{"compound": "the reaction Mo(N(CH3)2)4* → Mo(N(CH3)2)3* + N(CH3)2* on Si-terminated tetragonal MoSi2(112)", "method": "optB88-vdW//rev-vdW-DF2", "remark": "this method puts whole depositions too far uphill", "reaction energy for separately adsorbed reactants and products [eV]": -3.67}
{"compound": "a free-standing (111) film of 5 cation layers cut from monoclinic (P21/c) HfO2", "system": "with 3 H2O taken up on each face per 49 Å² cell", "method": "PBEsol on r2SCAN+rVV10 geometries", "remark": "the same calculation in r2SCAN+rVV10 missed its lab check", "surface energy per unit area (mean of both faces, relative to the crystal and free H2O at 0 K) [J m⁻²]": -0.03, "integral adsorption energy per H2O, starting from the uncovered film (negative for exothermic uptake) [eV]": -1.445}
{"compound": "cubic Ni3Al", "space_group": "No. 221", "system": "H(i) center, energetically preferred site, H with 6 neighboring Ni, referenced to H2 gas", "method": "r2SCAN", "remark": "not checked against measurements; run without spin, though r2SCAN would give the crystal moments", "solution energy without ZPE correction [eV]": -0.47, "E_sol (with ZPE) [eV]": -0.45}
{"compound": "bare NiAl(110)", "system": "F atom (bonded to 2 Al of the surface) of reacted CF2 (split into CF (on Al and Ni) and F (on Al)), coverage 1.08 per nm²", "method": "RPBE ΔSCF on r2SCAN+rVV10 geometries", "remark": "not checked against measurements; other products may be lower", "F 1s core-level shift (CLS) from F bound to C in gas-phase CF2 after conversion to the vacuum scale by adding the adsorbate-free surface's work function [eV]": -5.96}
{"compound": "bare Pt(111)", "system": "one impact of a neutral 6.8 eV Xe atom, incident at 30° from the normal, on a line that passes 0.53 Å from Pt at the top and 0.58 Å from Pt 2.3 Å below the top, slab at 0 K, depths below the host's highest atom, negative above it", "method": "r2SCAN molecular dynamics", "remark": "one trajectory, not a mean", "E_k(projectile) at t = 130.2 fs [eV]": 1.09, "E_k(projectile) at t = 172.2 fs [eV]": 1.79, "E_k(projectile) at t = 208.2 fs [eV]": 1.94, "E_k(projectile) at t = 244.2 fs [eV]": 1.93, "E_k(projectile) at t = 280.2 fs [eV]": 1.88}
{"compound": "tetragonal Nb4N3", "space_group": "No. 139", "system": "Ru(N) center, lowest-energy inequivalent site", "method": "r2SCAN", "remark": "not checked against measurements", "defect formation energy of dissolved Ru, chemical potentials set by bulk Ru and N2 [eV]": 7.37}
{"compound": "low-density amorphous InGaZnO4 (5.53 g/cm³)", "system": "Ga atom (bonded to 4 O at 1.83 to 1.91 Å), no defects, quench #7", "method": "LAK on r2SCAN geometries", "remark": "such values missed their lab check; a learned potential made the glass", "gallium-71 quadrupolar coupling C_Q [MHz]": -18.4}
{"compound": "amorphous phase of ZrO2", "system": "one He atom, lowest-energy site in one cell, centered 2.2 Å from the nearest atom of the pristine glass, shortest contact He–O 2.33 Å", "method": "PBE0-D3(BJ) on r2SCAN+rVV10 geometries", "remark": "not checked against measurements; a learned potential made the glass", "E_sol (vs. free gas, < 0 if bound) [eV]": 0.35}